isolated TiO₂(101) slab of 6 cation layers cleaved from bulk anatase (I41/amd), unpassivated / r2SCAN+rVV10 (remark: not checked against measurements) / cation layer 1–2 spacing (surface layer = 1, avg. of both sides) 3.519 Å / cation layer 2–3 spacing (surface layer = 1, avg. of both sides) 3.498 Å / cation layer 3–4 spacing (surface layer = 1, avg. of both sides) 3.498 Å
unsupported 10-cation-layer (110) slab cleaved from ferroelectric o-ZrO₂ (Pca21), polar along c, both faces bare / r2SCAN+rVV10 (remark: not checked against measurements) / cation layer 1–2 spacing (surface layer = 1, avg. of both sides) 1.328 Å / cation layer 2–3 spacing (surface layer = 1, avg. of both sides) 2.208 Å / cation layer 3–4 spacing (surface layer = 1, avg. of both sides) 1.524 Å / cation layer 4–5 spacing (surface layer = 1, avg. of both sides) 2.093 Å / cation layer 5–6 spacing (surface layer = 1, avg. of both sides) 1.568 Å
unsupported 5-cation-layer HfO₂ (101) slab cleaved from the tetragonal P42/nmc phase, Miller indices referred to a 3.6 × 3.6 × 5.2 Å cell, clean surface / r2SCAN+rVV10 (remark: not checked against measurements; it may have no barrier to the lower form; only metastable) / cation layer 1–2 spacing (surface layer = 1, avg. of both sides) 2.877 Å / cation layer 2–3 spacing (surface layer = 1, avg. of both sides) 2.926 Å
free-standing Hf₀.₅Zr₀.₅O₂ slab (parent phase: non-polar orthorhombic Pbcn, orientation: (010), cation layers: 8), Miller indices referred to a 4.9 × 5.7 × 5.2 Å cell, alternating Hf and Zr planes, clean surface / r2SCAN+rVV10 (remark: not checked against measurements) / interlayer spacing between cation layers 1 and 2 (numbered from the surface with the higher vacuum level) 2.796 Å / interlayer spacing between cation layers 2 and 3 (numbered from the surface with the higher vacuum level) 2.836 Å / interlayer spacing between cation layers 3 and 4 (numbered from the surface with the higher vacuum level) 2.842 Å / interlayer spacing between cation layers 4 and 5 (numbered from the surface with the higher vacuum level) 2.844 Å / interlayer spacing between cation layers 5 and 6 (numbered from the surface with the higher vacuum level) 2.840 Å / interlayer spacing between cation layers 6 and 7 (numbered from the surface with the higher vacuum level) 2.830 Å
(100)-cut slab of θ-Al₂O₃ (C2/m) with 6 cationic layers and vacuum on both sides, indexed with a = 11.8 Å, b = 2.9 Å, c = 5.6 Å, slab cell relaxed in plane, per-area values normalized to the as-cut area, no adsorbates / r2SCAN+rVV10 (remark: not checked against measurements) / cation layer 1–2 spacing (surface layer = 1, avg. of both sides) 2.858 Å / cation layer 2–3 spacing (surface layer = 1, avg. of both sides) 2.879 Å / cation layer 3–4 spacing (surface layer = 1, avg. of both sides) 2.862 Å
(-201)-oriented freestanding β-Ga₂O₃ (C2/m) film 6 cation layers thick, indexed on a 12.2 × 3.0 × 5.8 Å cell, 2×1 cell, with 1 × (3 O replaced by 2 N) on each face per 45 Å² cell / r2SCAN+rVV10 (remark: not checked against measurements) / cation layer 1–2 spacing (surface layer = 1, avg. of both sides) 1.707 Å / cation layer 2–3 spacing (surface layer = 1, avg. of both sides) 2.792 Å / cation layer 3–4 spacing (surface layer = 1, avg. of both sides) 1.876 Å
free-standing (10-10) film of 3 cation layers cut from hexagonal (P-3m1) La2O3, Miller indices referred to a 3.9 × 3.9 × 6.1 Å cell, clean surface / r2SCAN+rVV10 (remark: not checked against measurements) / cation layer 1–2 spacing (surface layer = 1, avg. of both sides) 3.368 Å
6-cation-layer free-standing (100) slab of α-PbO₂-structured SnO₂ (Pbcn), top and bottom surfaces each with 2 HF added per 30 Å², Miller indices of the 4.7 × 5.7 × 5.2 Å cell / r2SCAN+rVV10 (remark: not checked against measurements) / cation layer 1–2 spacing (surface layer = 1, avg. of both sides) 2.365 Å / cation layer 2–3 spacing (surface layer = 1, avg. of both sides) 2.363 Å / cation layer 3–4 spacing (surface layer = 1, avg. of both sides) 2.365 Å